r2SCAN+rVV10 predicts that the reaction O-[C3H9Si]* + InMe3 → O-InMe2* + [C3H9Si]Me (InMe3 = trimethylindium) at a full inhibitor layer of (dimethylamino)trimethylsilane (bound by SiMe3(NMe2) + H* → SiC3H9* + C2H7N; 2.8 per nm²), less one molecule per cell, on a-SiO₂ with a surface OH coverage of 4.1 per nm² (1.45 nm² of surface per supercell) (remark: one patch of a glass that a learned potential made; the slab has a lower form) has a Bader charge of the reacting O atom at the transition state of -1.60 e, a Bader charge of the reacting Si atom at the transition state of 2.94 e, a Bader charge of the reacting In atom at the transition state of 1.41 e and a Bader charge of the reacting C atom at the transition state of -0.65 e.
r2SCAN+rVV10 gives the reaction Mo(CO)6 → Mo(CO)5* + CO at a full inhibitor layer of trichloro(propyl)silane (bound by Si(nPr)Cl3 + H* → SiC3H7Cl2* + HCl; 2.7 per nm²), less one molecule per cell, on a-Al₂O₃ with a surface OH coverage of 7.2 per nm² (1.11 nm² of surface per supercell) (remark: an unconfirmed saddle; one patch of a glass that a learned potential made; the slab has a lower form) a Bader charge of the reacting O atom at the transition state of -1.42 e, a Bader charge of the reacting Mo atom at the transition state of 1.45 e and a Bader charge of the reacting C atom at the transition state of 1.13 e.